Simulation summary

We ran HSE on the (11-20) facet of In6Pd2Rh (P-3m1, No. 164) (slab thickness = 6.7 Å) and found that its work function is 4.27 eV.
When the (101) surface of CaLa4Au5 (P4/mmm) (10.8 Å film) is calculated with mTASK, the work function is 2.53 eV.
We ran GGA-PBEsol on the (101) surface of Sc3Ir2Ni (P4/mmm) (12.0 Å film) and found that its work function is 3.38 eV.
We ran HISS+SOC on the (100) facet of Ga2Y2Mg (P4/mbm, No. 127) (slab thickness = 11.0 Å) and found that its work function is 3.23 eV.
When the (10-10) facet of InPdPtLa (P63mc, No. 186) (slab thickness = 12.0 Å) is calculated with r²SCAN, the work function is 3.35 eV.
When W substituting for Ta in a sheet of PtTa2Se6 (1 in 6) is calculated with HSE (remark: doubtful), the work function is 5.09 eV.
When the (110) facet of CoSnGe (F-43m, No. 216) (slab thickness = 6.2 Å) is calculated with r²SCAN+rVV10, the work function is 4.69 eV.
We ran HSEsol on the (100) surface of Ti4Nb2CN5 (C2/m) (13.6 Å film) and found that its work function is 3.20 eV.
We ran HSE on the (0001) surface of TaSn2 (P6222) (7.4 Å film) and found that its work function is 4.25 eV.
We ran LDA on the (11-20) surface of TiPdGe (P-6m2) (8.5 Å film) and found that its work function is 4.70 eV.
We ran MS-B86bl on the (001) facet of CuNbTe2 (P21/m, No. 11) (slab thickness = 6.9 Å) and found that its work function is 4.07 eV.
When the (100) surface of CaAuCuGe2 (I-4m2) (6.3 Å film) is calculated with HSE (remark: doubtful), the work function is 4.07 eV.
We ran HSE12s on the (0001) facet of MoV4 (R-3m, No. 166) (slab thickness = 13.0 Å) and found that its work function is 3.90 eV.
When the (100) facet of InAuNi2 (I-4m2, No. 119) (slab thickness = 7.6 Å) is calculated with GGA-PBEsol, the work function is 4.65 eV.
When the (010) facet of ZnSc3Mg (Cmcm, No. 63) (slab thickness = 9.5 Å) is calculated with HSE, the work function is 3.30 eV.
We ran vdW-DF3-opt2 on a slab model of the (110) surface of Pd2Sr3Ge4 (thickness: approx. 8 Å, indexing: ordered cell) and found that its work function is 3.66 eV.
When the (10-11) surface of Mg2In3 (R-3m) (11.5 Å film) is calculated with r²SCAN, the work function is 3.78 eV.
We ran HSE on the (010) facet of RuLaSi2 (P21/m, No. 11) (slab thickness = 10.2 Å) and found that its work function is 3.64 eV.
When the (001) surface of NiCu2Sn4 (C2/m) (10.3 Å film) is calculated with LDA, the work function is 4.37 eV.
When a slab model of the (001) surface of Co7Nb2 (about 12 Å thick, with ruthenium in place of the outermost cobalt) is calculated with GGA-PBEsol, the work function is 5.07 eV.
We ran HSE on the (110) facet of Pt5TiMg4 (P4/mmm, No. 123) (slab thickness = 4.1 Å) and found that its work function is 4.10 eV.
We ran rVV10 on a 2D sheet of Sc2Sb2Se3Te3 (Cm, No. 8) (3L) (remark: doubtful) and found that its work function is 4.23 eV.
When the (10-10) facet of SnZnYb (P63mc, No. 186) (slab thickness = 11.9 Å) is calculated with HSE, the work function is 4.38 eV.
We ran GGA-PBEsol on a (010) film of Zr3Pt3ZnAl2 (about 12 Å thick ({10-10} on the underlying hexagonal axes), with Ni for the outermost Pt) and found that its work function is 3.89 eV.